When CuCoGeS₄ (space group Imma) (evaluated at temperature T = 600 K) is calculated with r2SCAN meta-GGA, the grain-interior phonon thermal conductivity parallel to a at 100 nm grain size is 3.5 W m⁻¹ K⁻¹, the grain-interior phonon thermal conductivity parallel to b at 100 nm grain size is 3.2 W m⁻¹ K⁻¹ and the c-axis lattice thermal conductivity of a single 100 nm grain is 3.3 W m⁻¹ K⁻¹. When TmBi₂O₄Br (space group P4/mmm) is calculated with r2SCAN meta-GGA, the 1D u_rms(Tm) at 0 K is 0.031 Å, the 1D u_rms(Bi) at 0 K is 0.030 Å, the 1D u_rms(O) at 0 K is 0.055 Å and the 1D u_rms(Br) at 0 K is 0.051 Å. When electrons in C6H8AgIN2 (space group P-1) is calculated with r2SCAN+SOC, the Seebeck coefficient at 600 K and a carrier concentration of 1e+18 cm⁻³ is -694 μV/K, the Seebeck coefficient at 600 K and a carrier concentration of 1e+19 cm⁻³ is -496 μV/K, the Seebeck coefficient at 600 K and a carrier concentration of 1e+20 cm⁻³ is -298 μV/K and the Seebeck coefficient at 600 K and a carrier concentration of 1e+21 cm⁻³ is -107 μV/K. When CuAlSiSe₄ (space group I4̄) is calculated with HSE06 hybrid DFT, the electronic part of the relative permittivity (ε_el) is 6.15, the refr. index is 2.48, the birefringence is 0.040, the optical reflectivity at photon energies below E_g is 0.181 and the clamped-ion polarisability is 24.5 Å³ per formula unit. We ran r2SCAN+SOC on hole transport in SrCaSn₂O₆ (space group Pmn2₁) and found that its Seebeck coefficient at room temperature and a carrier concentration of 1e+18 cm⁻³ is 693 μV/K, its Seebeck coefficient at room temperature and a carrier concentration of 1e+19 cm⁻³ is 495 μV/K, its Seebeck coefficient at room temperature and a carrier concentration of 1e+20 cm⁻³ is 300 μV/K and its Seebeck coefficient at room temperature and a carrier concentration of 1e+21 cm⁻³ is 131 μV/K. We ran r2SCAN meta-GGA on GaTaO₄ (space group Pnc2) and found that its average on-site force constant of Ga is 239 N/m, its average on-site force constant of Ta is 540 N/m and its average on-site force constant of O is 246 N/m. We ran r2SCAN meta-GGA on NaSr3BiO6 (space group R-3c) (at 600 K) and found that its upper cut-off frequency enclosing 50% of the integrated spectral thermal conductivity κ(ω) for 100 nm grains is 60 cm⁻¹ and its upper cut-off frequency enclosing 90% of the integrated spectral thermal conductivity κ(ω) for 100 nm grains is 168 cm⁻¹. When BaC₂ (space group C2/c) is calculated with r2SCAN meta-GGA, the 1D u_rms(Ba) at 298 K is 0.128 Å and the 1D u_rms(C) at 298 K is 0.167 Å. We ran r2SCAN meta-GGA on LiGdSe₂ (space group R3̄m) and found that its energy above hull (E_hull) is 0.0 meV atom⁻¹, its E_coh is 4.58 eV/atom and its volumetric mass density is 5.64 g/cm3. When NiTe6O13 (space group R-3) (at 300 K) is calculated with r2SCAN+U, the κ_L,a is 1.8 W m⁻¹ K⁻¹, the lattice contribution to the b-axis thermal conductivity is 1.8 W m⁻¹ K⁻¹ and the LTC along the c-axis is 1.6 W m⁻¹ K⁻¹. We ran r2SCAN meta-GGA on aluminate sodalite Ca₄Al₆O₁₂Te and found that its average vibrational frequency of the calcium atoms is 197 cm⁻¹, its average vibrational frequency of the aluminum atoms is 494 cm⁻¹, its average vibrational frequency of the oxygen atoms is 474 cm⁻¹ and its average vibrational frequency of the tellurium atoms is 77 cm⁻¹. When Cr3AlB4 (space group Pmmm) is calculated with r2SCAN meta-GGA, the 1D u_rms(Cr) at 298 K is 0.050 Å, the 1D u_rms(Al) at 298 K is 0.062 Å and the 1D u_rms(B) at 298 K is 0.059 Å.